Relaxed structures from a DFT study of an ordered monolayer of the carboxylic acid C12H25NO2 (R-COOH → RCOO* + H*, R = 11-aminoundecyl, H* on a surface anion) on bare monoclinic WO3(001)

They can include metastable forms, forms that only their symmetry keeps from distorting, and reference structures, such as a clean host or a free molecule. Many lattices were held, and may come from another functional. Learned potentials proposed many of the starting structures, and made any amorphous part.

A slab (24 C, 50 H, 2 N, 52 O and 16 W atoms), relaxed in rev-vdW-DF2 with the first 32 atoms held:
144
Lattice="5.1873 5.2081 0 -5.2289 5.2081 0 0 0 54" pbc="T T F"
O -1.098 1.441 1.007
O -0.805 6.32 1
O -2.29 4.812 2.746
O 2.88 4.854 2.699
W -1.08 6.256 2.661
W 4.048 6.331 2.661
O -4.856 5.127 2.781
O -2.564 7.489 2.782
O 0.109 2.528 3.24
O 0.368 5.108 3.168
O 2.628 7.508 3.171
O 0.051 7.768 3.194
W 1.564 3.659 3.407
W -3.744 3.763 3.408
O 4.067 5.947 4.964
O -1.424 6.228 4.975
O 1.916 3.687 5.095
O -3.694 4.072 5.104
W -1.072 1.102 6.664
O 0.459 2.131 6.727
O -2.209 2.538 6.728
O 0.05 4.708 6.725
W -1.014 6.202 6.665
O 0.395 7.387 6.666
O 2.626 5.152 7.223
O -2.19 7.699 7.233
O -0.018 9.959 7.222
W 1.601 3.622 7.293
W -3.709 3.694 7.293
O -2.533 5.107 7.284
O -0.984 1.367 8.868
O -0.675 6.237 8.857
O 1.199 3.579 9.012
O 1.499 8.461 9.002
O -2.038 4.604 10.637
O 3.123 4.642 10.553
W -1.029 6.18 10.594
W 4.208 6.155 10.591
O -2.563 7.249 10.641
O -4.638 5.128 10.668
O 0.55 5.149 11.117
O 2.661 7.224 11.094
O 0.014 7.743 11.129
O 0.077 2.486 11.207
W 1.58 3.584 11.168
W 1.588 8.757 11.165
O 4.17 5.8 12.768
O -1.321 6.099 12.784
O 2.003 3.566 12.884
O -3.504 3.872 12.9
O 0.655 1.914 14.533
W -0.909 6.076 14.502
W 4.284 6.058 14.51
O 0.603 7.171 14.475
O 0.114 4.518 14.574
O -1.97 2.428 14.655
O 2.702 5.054 15.029
O -1.978 7.619 15.045
O 0.073 9.727 14.952
W -3.504 3.491 15.076
W 1.693 3.464 15.084
O -2.459 5.036 15.102
O -0.748 1.129 16.704
O -0.507 6.081 16.712
O 1.336 3.392 16.807
O 1.599 8.374 16.808
H -2.882 5.691 17.623
C -1.002 6.658 17.707
H 0.459 7.917 17.724
C -1.131 1.548 17.814
H 0.307 2.823 17.822
H 2.211 5.73 17.788
O -0.37 7.657 18.288
O -0.437 2.473 18.449
C -2.278 6.237 18.364
C 2.855 6.228 18.53
H -2.822 7.139 18.685
H 2.312 7.085 18.96
H 3.808 4.409 19.261
H -1.364 4.486 19.272
H -3.874 4.292 19.391
H 1.312 4.231 19.501
C -1.997 5.334 19.582
C 3.207 5.244 19.661
C -3.296 4.799 20.186
C 1.923 4.704 20.292
H -1.428 5.903 20.341
H 3.825 5.755 20.423
H -3.925 5.644 20.529
H 1.318 5.55 20.675
H -2.377 3.02 21.011
H 0.309 2.617 21.137
H 2.808 2.88 21.056
H 0.311 7.897 21.051
C -3.061 3.826 21.342
C 2.158 3.7 21.418
C 0.834 8.416 21.878
C 0.854 3.115 21.963
H 2.718 4.187 22.24
H -2.53 4.347 22.164
H 0.149 9.223 22.205
H 0.196 3.939 22.302
H -0.739 6.277 22.718
H 1.757 6.644 22.719
H -0.755 0.996 22.789
H -3.486 6.526 22.786
C 1.056 7.442 23.036
C 1.06 2.128 23.11
C -0.244 1.519 23.623
C -0.237 6.81 23.551
H -0.932 2.33 23.932
H 1.58 2.639 23.945
H -0.938 7.609 23.861
H 1.563 7.97 23.868
H 3.326 4.629 24.432
H -1.86 4.737 24.404
H 0.663 5.031 24.396
H -4.587 4.945 24.478
C -0.025 5.84 24.715
C -0.05 0.545 24.784
C -1.324 5.229 25.24
C 3.827 5.142 25.277
H 0.49 6.365 25.544
H 0.455 1.066 25.623
H -1.985 6.038 25.605
H 3.134 5.952 25.58
H -2.993 3.225 26.049
H -0.448 3.404 26.01
H 2.113 3.164 26.086
H -0.594 8.511 26.104
C 4 4.149 26.426
C -1.102 4.223 26.369
C -2.4 3.626 26.902
C 2.669 3.604 26.934
H -0.569 4.71 27.205
H 2.05 4.45 27.304
H 4.54 4.636 27.264
H -3.006 4.431 27.355
H -1.669 1.806 27.535
N -2.124 2.627 27.944
N -2.356 7.75 27.928
H 1.973 2.214 28.289
H 2.196 7.505 28.373
H -1.839 8.114 28.734

A slab (24 C, 50 H, 2 N, 52 O and 16 W atoms), relaxed in rev-vdW-DF2 with the first 32 atoms held:
144
Lattice="5.1873 5.2081 0 -5.2289 5.2081 0 0 0 54" pbc="T T F"
O -1.098 1.441 1.007
O -0.805 6.32 1
O -2.29 4.812 2.746
O 2.88 4.854 2.699
W -1.08 6.256 2.661
W 4.048 6.331 2.661
O -4.856 5.127 2.781
O -2.564 7.489 2.782
O 0.109 2.528 3.24
O 0.368 5.108 3.168
O 2.628 7.508 3.171
O 0.051 7.768 3.194
W 1.564 3.659 3.407
W -3.744 3.763 3.408
O 4.067 5.947 4.964
O -1.424 6.228 4.975
O 1.916 3.687 5.095
O -3.694 4.072 5.104
W -1.072 1.102 6.664
O 0.459 2.131 6.727
O -2.209 2.538 6.728
O 0.05 4.708 6.725
W -1.014 6.202 6.665
O 0.395 7.387 6.666
O 2.626 5.152 7.223
O -2.19 7.699 7.233
O -0.018 9.959 7.222
W 1.601 3.622 7.293
W -3.709 3.694 7.293
O -2.533 5.107 7.284
O -0.984 1.367 8.868
O -0.675 6.237 8.857
O 1.2 3.58 9.012
O 1.501 8.46 9.002
O -2.036 4.604 10.636
O 3.123 4.643 10.552
W -1.028 6.181 10.594
W 4.211 6.153 10.59
O -2.561 7.25 10.638
O -4.636 5.126 10.663
O 0.551 5.148 11.118
O 2.664 7.223 11.098
O 0.017 7.744 11.128
O 0.078 2.485 11.206
W 1.581 3.585 11.168
W 1.592 8.757 11.164
O 4.18 5.792 12.767
O -1.322 6.104 12.782
O 2.005 3.563 12.884
O -3.502 3.878 12.899
O 0.658 1.914 14.535
W -0.902 6.083 14.499
W 4.289 6.053 14.509
O 0.609 7.176 14.465
O -1.964 2.426 14.643
O 0.119 4.522 14.569
O 2.707 5.053 15.027
O -1.976 7.62 15.047
O 0.083 9.728 14.959
W -3.491 3.492 15.07
W 1.692 3.465 15.083
O -2.448 5.036 15.103
O -0.755 1.132 16.706
O -0.492 6.096 16.702
O 1.33 3.397 16.805
O 1.617 8.365 16.801
H -2.869 5.701 17.607
C -0.995 6.68 17.69
H 0.465 7.937 17.706
C -1.141 1.548 17.815
H 0.287 2.832 17.821
H 2.216 5.705 17.795
C -2.266 6.251 18.347
O -0.37 7.685 18.266
O -0.455 2.482 18.448
C 2.853 6.213 18.535
H -2.818 7.145 18.677
H 2.298 7.062 18.964
H -1.299 4.521 19.238
H 3.858 4.425 19.267
H -3.794 4.239 19.352
H 1.373 4.153 19.487
C -1.958 5.345 19.556
C 3.226 5.236 19.666
C -3.237 4.76 20.152
C 1.958 4.646 20.284
H -1.408 5.925 20.321
H 3.82 5.765 20.435
H -3.897 5.577 20.502
H 1.317 5.465 20.666
H -2.251 3.011 20.961
H 0.449 7.796 20.991
H -2.314 8.065 21.043
H 0.424 2.486 21.12
C -2.966 3.787 21.299
C 2.228 3.646 21.407
C 0.952 8.325 21.824
C 0.95 3.002 21.948
H -2.459 4.321 22.127
H 2.764 4.154 22.234
H 0.237 9.101 22.161
H 0.257 3.794 22.294
H -0.523 6.101 22.629
H 1.95 6.585 22.642
H -0.576 0.827 22.804
H -3.319 6.442 22.752
C 1.214 7.347 22.967
C 1.206 2.019 23.09
C -0.05 6.651 23.468
C -0.066 1.364 23.629
H -0.79 7.413 23.782
H 1.694 7.884 23.81
H 1.722 2.548 23.914
H -0.774 2.15 23.956
H -1.492 4.391 24.291
H 0.955 4.93 24.316
H 3.592 4.428 24.429
H -4.331 4.819 24.46
C 0.207 5.686 24.625
C 0.183 0.392 24.785
C -1.055 4.981 25.121
C 4.086 4.934 25.283
H -1.821 5.735 25.386
H 0.673 6.24 25.465
H 0.676 0.924 25.622
H 3.375 5.713 25.621
H 2.554 2.769 25.875
H -2.499 2.783 26.002
H -0.04 3.308 26.048
H -0.194 8.364 26.082
C -0.796 4.07 26.32
C -0.932 9.124 26.406
C 2.993 3.207 26.792
C -2.049 3.371 26.836
H -2.797 4.13 27.126
H 2.257 3.949 27.152
H -0.352 4.649 27.152
H -0.495 9.619 27.295
H -1.423 6.676 27.556
H -1.059 1.835 27.805
N -2.152 7.353 27.795
N -1.732 2.574 28.023
H 2.621 7.335 28.411
H -1.92 7.732 28.716

A slab (24 C, 50 H, 2 N, 52 O and 16 W atoms), relaxed in rev-vdW-DF2 with the first 32 atoms held:
144
Lattice="5.1873 5.2081 0 -5.2289 5.2081 0 0 0 54" pbc="T T F"
O -1.098 1.441 1.007
O -0.805 6.32 1
O -2.29 4.812 2.746
O 2.88 4.854 2.699
W -1.08 6.256 2.661
W 4.048 6.331 2.661
O -4.856 5.127 2.781
O -2.564 7.489 2.782
O 0.109 2.528 3.24
O 0.368 5.108 3.168
O 2.628 7.508 3.171
O 0.051 7.768 3.194
W 1.564 3.659 3.407
W -3.744 3.763 3.408
O 4.067 5.947 4.964
O -1.424 6.228 4.975
O 1.916 3.687 5.095
O -3.694 4.072 5.104
W -1.072 1.102 6.664
O 0.459 2.131 6.727
O -2.209 2.538 6.728
O 0.05 4.708 6.725
W -1.014 6.202 6.665
O 0.395 7.387 6.666
O 2.626 5.152 7.223
O -2.19 7.699 7.233
O -0.018 9.959 7.222
W 1.601 3.622 7.293
W -3.709 3.694 7.293
O -2.533 5.107 7.284
O -0.984 1.367 8.868
O -0.675 6.237 8.857
O 1.181 3.589 9.008
O 1.503 8.456 9
O 3.11 4.646 10.534
O -2.041 4.609 10.637
W 4.215 6.144 10.589
W -1.045 6.196 10.592
O -2.571 7.258 10.6
O -4.639 5.117 10.659
O 0.531 5.148 11.143
O 2.664 7.218 11.099
O 0.016 7.743 11.13
O 0.077 2.477 11.209
W 1.566 3.595 11.158
W 1.599 8.748 11.164
O 4.17 5.767 12.767
O -1.394 6.165 12.784
O 2.034 3.549 12.859
O -3.487 3.876 12.897
O 0.637 1.899 14.522
O 0.077 4.543 14.488
W 4.275 6.006 14.513
W -0.956 6.138 14.497
O 0.585 7.168 14.458
O -1.962 2.413 14.637
O 0.085 9.695 14.937
W 1.58 3.496 15.041
O 2.699 5.054 15.03
W -3.472 3.476 15.062
O -2.445 5.033 15.137
O -1.998 7.642 15.106
O 1.243 3.429 16.736
O -0.396 5.999 16.737
H -1.655 7.934 16.732
O -0.646 1.035 16.756
O 1.634 8.282 16.773
H -2.372 2.552 17.593
C -0.541 6.764 17.715
O -1.306 7.844 17.673
C -0.664 1.586 17.872
O -1.638 2.372 18.286
H 1.342 1.825 18.428
H 1.466 4.984 18.445
H -4.183 4.577 18.538
C 0.426 1.42 18.89
C 0.131 6.58 19.042
H 0.859 7.411 19.103
C 0.823 5.249 19.3
H 0.066 4.446 19.369
C -4.535 5.199 19.378
H 0.18 2.067 19.746
H -0.619 6.807 19.821
H -0.28 9.945 19.753
H -2.6 5.804 20.108
H 2.83 3.55 20.155
H -2.608 3.306 20.257
H 2.459 6.07 20.441
C -3.488 5.266 20.493
C 1.656 5.321 20.582
C 2.276 3.991 21.008
C -3.037 3.925 21.064
H 1.472 3.272 21.257
H -3.881 5.897 21.315
H 1.031 5.707 21.412
H 1.277 8.578 21.461
H -1.155 4.709 21.787
H -0.966 2.216 21.887
H -0.908 7.522 21.894
H 4.037 4.83 21.951
C -1.995 4.097 22.171
C 3.208 4.143 22.211
C -1.444 2.78 22.714
C -1.443 8.032 22.721
H 2.658 4.64 23.034
H -2.435 4.682 23.002
H -2.269 7.351 23.006
H 2.907 7.352 23.064
H 0.679 1.147 23.499
H 0.379 3.638 23.508
H 0.654 6.407 23.521
H 0.323 8.903 23.617
C -0.436 2.969 23.849
C -0.488 8.204 23.903
C 0.164 1.652 24.341
C 0.128 6.886 24.371
H -0.647 0.965 24.649
H -0.922 3.491 24.697
H -0.674 6.179 24.66
H -1.016 8.686 24.749
H -2.918 5.251 25.082
H 2.275 5.277 25.089
H 1.946 2.531 25.203
H 1.901 7.763 25.249
C 1.148 1.823 25.498
C 1.107 7.045 25.534
C -3.453 5.708 25.935
C 1.745 5.721 25.951
H -4.254 4.997 26.217
H 0.95 5.002 26.232
H 0.622 2.294 26.353
H 0.577 7.501 26.395
H -1.691 6.592 26.822
H 3.516 6.595 26.828
C -2.471 5.856 27.091
C 2.736 5.861 27.101
N -1.802 4.574 27.368
N 3.402 4.575 27.368
H -2.497 3.849 27.569
H 2.705 3.853 27.573
H -3.012 6.271 27.972
H 2.203 6.275 27.987
H -1.2 4.645 28.192
H 4.011 4.642 28.186

A slab (12 C, 25 H, 1 N, 50 O and 16 W atoms), relaxed in rev-vdW-DF2 with the first 32 atoms held:
104
Lattice="5.1873 5.2081 0 -5.2289 5.2081 0 0 0 54" pbc="T T F"
O -1.098 1.441 1.007
O -0.805 6.32 1
O -2.29 4.812 2.746
O 2.88 4.854 2.699
W -1.08 6.256 2.661
W 4.048 6.331 2.661
O -4.856 5.127 2.781
O -2.564 7.489 2.782
O 0.109 2.528 3.24
O 0.368 5.108 3.168
O 2.628 7.508 3.171
O 0.051 7.768 3.194
W 1.564 3.659 3.407
W -3.744 3.763 3.408
O 4.067 5.947 4.964
O -1.424 6.228 4.975
O 1.916 3.687 5.095
O -3.694 4.072 5.104
W -1.072 1.102 6.664
O 0.459 2.131 6.727
O -2.209 2.538 6.728
O 0.05 4.708 6.725
W -1.014 6.202 6.665
O 0.395 7.387 6.666
O 2.626 5.152 7.223
O -2.19 7.699 7.233
O -0.018 9.959 7.222
W 1.601 3.622 7.293
W -3.709 3.694 7.293
O -2.533 5.107 7.284
O -0.984 1.367 8.868
O -0.675 6.237 8.857
O 1.2 3.579 9.012
O 1.513 8.44 8.999
O -2.033 4.6 10.621
O 3.117 4.649 10.556
O -4.624 5.104 10.612
W 4.242 6.132 10.576
W -1.027 6.176 10.595
O -2.548 7.259 10.646
O 0.541 5.138 11.131
O 2.698 7.22 11.145
O 0.037 7.728 11.142
O 0.095 2.459 11.218
W 1.584 3.584 11.19
W 1.614 8.734 11.168
O 4.269 5.673 12.738
O -1.364 6.096 12.785
O 1.996 3.575 12.904
O -3.505 3.921 12.893
W 4.226 6.091 14.437
W -1.023 6.213 14.516
O 2.715 7.213 14.547
O 0.086 7.72 14.47
O 0.108 2.399 14.618
O 0.504 5.062 14.582
O -2.052 4.638 15.072
O -4.721 5.069 15.118
O -2.518 7.263 15.056
W 1.631 8.746 15.085
W 1.578 3.598 15.179
O 3.12 4.732 15.219
O -0.588 6.339 16.644
O 1.579 8.323 16.782
O 1.187 3.605 16.861
H -3.279 5.708 17.452
C -0.529 6.191 17.879
H 0.946 7.394 17.925
H -0.404 10.028 18.204
H -1.418 4.33 18.275
C -2.953 5.845 18.495
O 0.406 6.814 18.572
C -1.497 5.366 18.652
H -3.028 6.925 18.711
H 2.521 4.018 19.074
C 5.076 5.169 19.226
H -0.422 1.023 19.279
H -3.559 3.978 19.383
C -3.836 5.045 19.452
H -1.202 5.369 19.711
H 0.284 3.269 19.953
C 2.79 4.359 20.093
H 2.418 5.399 20.162
H -0.569 8.505 20.209
C 4.305 4.343 20.258
H -3.599 5.344 20.492
H -1.944 2.517 20.669
H 2.423 2.442 21.033
C 0.557 3.551 20.989
C 2.075 3.49 21.13
H 0.24 4.601 21.127
H 4.565 4.704 21.272
H 1.01 6.926 21.322
C -1.733 2.77 21.728
H 0.102 1.624 21.872
H -2.063 3.817 21.865
C -0.225 2.677 21.969
H 2.363 3.812 22.149
N 1.164 7.071 22.325
H 2.966 6.026 22.522
H 0.761 7.987 22.542
C 2.604 7.065 22.616
H 0.01 2.981 23.006
H 2.736 7.34 23.677

A slab (12 C, 25 H, 1 N, 50 O and 16 W atoms), relaxed in rev-vdW-DF2 with the first 32 atoms held:
104
Lattice="5.1873 5.2081 0 -5.2289 5.2081 0 0 0 54" pbc="T T F"
O -1.098 1.441 1.007
O -0.805 6.32 1
O -2.29 4.812 2.746
O 2.88 4.854 2.699
W -1.08 6.256 2.661
W 4.048 6.331 2.661
O -4.856 5.127 2.781
O -2.564 7.489 2.782
O 0.109 2.528 3.24
O 0.368 5.108 3.168
O 2.628 7.508 3.171
O 0.051 7.768 3.194
W 1.564 3.659 3.407
W -3.744 3.763 3.408
O 4.067 5.947 4.964
O -1.424 6.228 4.975
O 1.916 3.687 5.095
O -3.694 4.072 5.104
W -1.072 1.102 6.664
O 0.459 2.131 6.727
O -2.209 2.538 6.728
O 0.05 4.708 6.725
W -1.014 6.202 6.665
O 0.395 7.387 6.666
O 2.626 5.152 7.223
O -2.19 7.699 7.233
O -0.018 9.959 7.222
W 1.601 3.622 7.293
W -3.709 3.694 7.293
O -2.533 5.107 7.284
O -0.984 1.367 8.868
O -0.675 6.237 8.857
O 1.189 3.593 9.011
O 1.502 8.457 9.001
O -2.054 4.615 10.642
O 3.105 4.66 10.553
W -1.054 6.195 10.58
W 4.219 6.154 10.593
O -2.57 7.272 10.609
O -4.645 5.117 10.66
O 0.519 5.152 11.145
O 2.674 7.23 11.126
O 0.013 7.735 11.136
O 0.083 2.481 11.216
W 1.568 3.609 11.172
W 1.589 8.749 11.191
O 4.208 5.754 12.784
O -1.433 6.145 12.752
O 2.012 3.582 12.884
O -3.528 3.879 12.92
O 0.633 1.976 14.496
W -1.015 6.116 14.45
W 4.309 6.068 14.521
O -2.023 2.395 14.6
O 0.103 4.599 14.574
O 0.503 7.182 14.62
O 0.133 9.783 15.049
W 1.644 3.523 15.094
O 2.735 5.039 15.051
O -2.035 7.588 15.122
O -2.38 5.01 15.232
W 1.691 8.666 15.187
O -0.764 1.268 16.657
O 1.249 3.476 16.797
O 1.683 8.279 16.869
H -1.438 9.004 17.501
C -0.882 1.336 17.895
H 0.329 2.807 17.923
H 2.44 5.678 18.335
H -2.346 6.707 18.271
C 3.943 4.127 18.541
O -0.239 2.263 18.574
C 3.483 5.59 18.692
H -0.204 9.25 18.744
H -3.112 4.409 19.138
H -0.905 6.645 19.302
C -1.967 6.956 19.282
C 3.147 3.254 19.511
H 2.08 3.537 19.456
H 3.514 5.899 19.746
H 1.273 7.37 20.019
H -1.722 4.275 20.221
C -2.755 4.664 20.154
C -2.763 6.18 20.334
H -3.809 6.543 20.322
H 3.465 3.489 20.546
H 0.36 5.145 20.819
C 1.605 7.637 21.041
H 2.659 7.314 21.124
H 0.521 9.517 21.118
C -3.62 3.947 21.193
H -2.364 6.428 21.339
H 1.81 4.999 21.822
C 0.765 5.366 21.824
H -0.282 7.248 22.033
C 0.76 6.877 22.063
H -3.275 4.221 22.21
H 0.822 2.77 22.343
N -0.115 3.16 22.479
C -0.033 4.579 22.857
H -1.064 4.975 22.901
H 1.133 7.095 23.083
H -0.561 2.611 23.218
H 0.415 4.748 23.86

A slab (12 C, 25 H, 1 N, 50 O and 16 W atoms), relaxed in rev-vdW-DF2 with the first 32 atoms held:
104
Lattice="5.1873 5.2081 0 -5.2289 5.2081 0 0 0 54" pbc="T T F"
O -1.098 1.441 1.007
O -0.805 6.32 1
O -2.29 4.812 2.746
O 2.88 4.854 2.699
W -1.08 6.256 2.661
W 4.048 6.331 2.661
O -4.856 5.127 2.781
O -2.564 7.489 2.782
O 0.109 2.528 3.24
O 0.368 5.108 3.168
O 2.628 7.508 3.171
O 0.051 7.768 3.194
W 1.564 3.659 3.407
W -3.744 3.763 3.408
O 4.067 5.947 4.964
O -1.424 6.228 4.975
O 1.916 3.687 5.095
O -3.694 4.072 5.104
W -1.072 1.102 6.664
O 0.459 2.131 6.727
O -2.209 2.538 6.728
O 0.05 4.708 6.725
W -1.014 6.202 6.665
O 0.395 7.387 6.666
O 2.626 5.152 7.223
O -2.19 7.699 7.233
O -0.018 9.959 7.222
W 1.601 3.622 7.293
W -3.709 3.694 7.293
O -2.533 5.107 7.284
O -0.984 1.367 8.868
O -0.675 6.237 8.857
O 1.184 3.604 9.011
O 1.509 8.457 9.001
O 3.101 4.663 10.563
W 4.228 6.15 10.591
W -1.064 6.213 10.579
O -2.578 7.282 10.586
O -2.052 4.622 10.65
O -4.641 5.114 10.654
O 2.678 7.225 11.13
O 0.014 7.742 11.127
O 0.076 2.485 11.203
W 1.555 3.621 11.168
O 0.51 5.159 11.158
W 1.601 8.744 11.19
O -1.466 6.205 12.746
O 4.241 5.749 12.792
O 1.988 3.563 12.883
O -3.517 3.868 12.92
W -1.055 6.175 14.446
O 0.074 4.621 14.512
W 4.325 6.014 14.537
O 0.619 1.964 14.567
O -1.997 2.379 14.613
O 0.502 7.178 14.637
O 2.722 5.05 15.018
O 0.147 9.752 15.039
W 1.571 3.573 15.074
O -2.068 7.618 15.114
O -2.38 5.018 15.223
W 1.74 8.639 15.179
O -0.814 1.142 16.748
O 1.171 3.588 16.772
O 1.725 8.285 16.866
H -1.078 8.719 17.225
C -0.34 0.996 17.893
H 0.393 2.772 17.898
H -1.599 6.121 17.985
C -1.155 8.95 18.299
O 0.186 2.018 18.546
H 3.016 3.991 18.496
H -4.39 4.627 18.488
C -0.26 10.13 18.651
H 0.327 7.491 18.871
C -1.586 6.495 19.03
H -2.147 3.722 19.063
C -0.715 7.745 19.139
H -2.637 6.753 19.267
H -0.096 5.049 19.654
H 4.905 5.171 19.724
C -1.102 5.386 19.972
H 2.724 6.684 19.973
C -2.041 4.184 20.064
H -0.685 8.052 20.204
H -3.052 4.537 20.347
H 2.403 4.352 20.73
H -0.537 2.852 20.881
H -0.965 5.816 20.985
C 2.736 7.066 21.015
C -1.591 3.121 21.069
H 1.683 7.32 21.246
H -3.08 7.21 21.455
C 2.391 4.663 21.794
H 4.277 5.744 21.766
H 1.331 4.849 22.042
C 3.204 5.95 21.951
H -1.614 3.543 22.092
N 2.077 2.308 22.43
H -1.248 8.557 22.436
C 2.899 3.506 22.648
H 3.15 6.3 22.999
H -2.827 6.738 23.008
H 2.826 3.776 23.716
